Calculated properties

At the rev-vdW-DF2 level, atomic Br adsorbed on Si-terminated C54-TiSi2(111) precovered with 8.8 Br per nm² (periodic surface cell of 1.36 square nanometres) (remark: this method missed its lab check on clean surfaces; the surface itself rearranges; the layer has a lower arrangement that the search missed; the search may have missed a lower arrangement of the layer; may include a further rebuilding of the surface; the layer is metastable) shows an adsorption energy E_ads (negative = bound) of -2.72 eV and an adsorption energy relative to that on the clean surface (positive = destabilized) of 0.14 eV. According to B2GP-PLYP-D3(BJ)//ωB97X-D3(BJ), the gas-phase dissociative electron attachment e⁻ + AlMe2(acac) → AlMe2⁻ + acac (acac: acetylacetonato) (remark: not checked against measurements) has a thermodynamic energy threshold E_thr at 0 K of 5.21 eV. According to rev-vdW-DF2//r²SCAN+rVV10, the reaction [C5H7O2]* + MoOF4 → F* + [C5H7O2]MoOF3 at a full inhibitor layer of acetylacetone (enol) (bound by Hacac + NH2* → C5H7O2* + NH3; 3.4 per nm²), less one molecule per cell, on amorphous Si3N4 film surface with NH2 and NH site densities of 4.3 and 4.3 nm⁻², respectively (1.16 nm² periodic slab model) (remark: not checked against measurements; an unconfirmed saddle; its edge-sharing tetrahedra may be unusually reactive; one patch of a glass that a learned potential made; the slab has a lower form) has a ΔETS (vs. separated reactants) of 1.25 eV and a transition-state energy relative to the adsorbed state of 2.32 eV. At the HSE06 level, Rh on Zr's site in monoclinic ZrO2 (P21/c) (net spin 2 μB at charge +1 and 1 μB at charge 0) shows a (0/+1) charge transition level above the VBM of 1.03 eV and a (0/+1) charge transition level below the CBM of 4.26 eV. According to harmonic transition-state theory on RPBE//rev-vdW-DF2, the reaction Ta(N(CH3)2)5(NH2)* → Ta(N(CH3)2)5* + NH2* on N-terminated ε-TaN(10-11) has a 200 °C forward rate constant, log10(k/s⁻¹) of 5.6, a 300 °C forward rate constant, log10(k/s⁻¹) of 6.8, a 400 °C forward rate constant, log10(k/s⁻¹) of 7.6 and a log10 of the reverse rate constant in s⁻¹ at 300 °C, per site at unit coverages of -6.5. According to PBEsol ΔSCF on r²SCAN+rVV10 geometries, a C atom (in CH3O3S; bonded to 3 H and S) of reacted MeSO3H (split into CH3O3S (on Al) and H (on O)) on amorphous Al2O3 with 7.2 OH per nm² (coverage 0.90 per nm²) (remark: not checked against measurements; one small patch, and a learned potential made the glass; the surface is metastable, as it has a lower form; other products may be lower) has an EB(C 1s) − EB(C 1s, C bonded to 3 H and S in gas-phase MeSO3H) of -0.79 eV. According to r²SCAN+rVV10, BCl3 adsorption on NH2- and H-covered Si(100)-2×1, one NH2 and one H per dimer, all NH2 on the same side of the row (not dissociated, surface concentration 0.85E14 cm-2) has a q_ads (Bader, net) of -0.08 e and a vacuum level shift upon adsorption of 0.55 eV. At the transition-state theory on ωB97M(2)//PBE0-D3(BJ) level, the gas-phase reaction Bi(OMe)3 → BiH(OMe)2 + HCHO (remark: not checked against measurements) shows a log10[k∞(200 °C)/s⁻¹] of -6.2, a log10[k∞(300 °C)/s⁻¹] of -2.8 and a log10[k∞(400 °C)/s⁻¹] of -0.4. At the a collision-limit estimate on CCSD(T)//PBE0-D3(BJ) level, the gas-phase reaction ZrPh(NMe2)3 → Zr(NMe2)3 + Ph (remark: not checked against measurements) shows an upper limit of log10 k∞ (k∞ in s⁻¹) at 200 °C of -20.7, an upper limit of log10 k∞ (k∞ in s⁻¹) at 300 °C of -13.7 and an upper limit of log10 k∞ (k∞ in s⁻¹) at 400 °C of -8.9. According to CCSD(T)//ωB97X-D3(BJ), the gas-phase dissociative ionization e⁻ + MoMe → Mo + CH3⁺ + 2 e⁻ (remark: not checked against measurements) has a thermodynamic energy threshold E_thr at 0 K of 11.84 eV. At the ωB97M-V//r²SCAN+rVV10 level, the reaction O-[C10H23Si]* + Ru(EtCp)2 → O-Ru(EtCp)* + [C10H23Si]EtCp (Ru(EtCp)2 = bis(ethylcyclopentadienyl)ruthenium) at a full inhibitor layer of (dimethylamino)dimethyl(octyl)silane (bound by SiMe2(nOct)(NMe2) + H* → SiC10H23* + C2H7N; 0.7 per nm²) on methylated a-SiO2 representing SiOCH, with surface densities of 2.8 nm⁻² for Si-CH3 and 1.4 nm⁻² for OH (1.45 nm² periodic slab model) (remark: not checked against measurements; a higher saddle may lie on the way; from a constrained structure, not a true saddle; one patch of a glass that a learned potential made; the slab may have a lower form) shows a ΔETS (vs. separated reactants) of 2.94 eV and a transition-state energy relative to the adsorbed state of 3.76 eV. At the transition-state theory on r²SCAN-D4//PBE0-D3(BJ) level, the gas-phase reaction CoI2 + H2 → CoHI + HI (remark: not checked against measurements; the saddle lies below the separated products; spin-orbit coupling is treated only roughly; oxidative addition wasn't searched) shows a log10 k_eff (s⁻¹) per molecule at 100 Pa co-reactant pressure and 200 °C of -11.3, a log10 k_eff (s⁻¹) per molecule at 100 Pa co-reactant pressure and 300 °C of -7.8 and a log10 k_eff (s⁻¹) per molecule at 100 Pa co-reactant pressure and 400 °C of -5.3. According to ωB97M-V//ωB97X-D3(BJ), gaseous AlH2(iBu) (name: dihydrido(isobutyl)aluminium) (remark: not checked against measurements) has an adiabatic electron affinity (AEA) of 0.12 eV and a vertical photodetachment energy of the anion of 0.78 eV. At the optB88-vdW//rev-vdW-DF2 level, RuF4(a) → RuF3(a) + F(a) on the Ru(0001) facet (remark: this method puts whole depositions too far uphill) shows a reaction energy with each species adsorbed separately of -0.41 eV. According to LC-ωPBE-D3(BJ)/SMD//B3LYP-D4, Ge(SiH3)(OH)2–SiH3 + H2O (aqueous Ge–Si cleavage assisted by HF, SiGe cluster model) (3 more waters included explicitly, 1 mol dm⁻³ etchant, proceeds directly with no adduct) (remark: this method missed its lab check; the change with temperature is unreliable; ωB97M-V's barriers for Ge and SiGe are far above those from measured etch rates) has a log10 of the Eyring rate constant per bond (s⁻¹) at 80 °C and 1 M etchant of -14.3. According to ωB97M-V//ωB97X-D3(BJ), the gas-phase dissociative electron attachment e⁻ + Ta(OMe)3 → Ta(OMe)2 + OCH3⁻ (remark: not checked against measurements; a ground state's spin is unsure) has a thermodynamic energy threshold E_thr at 0 K of 3.23 eV.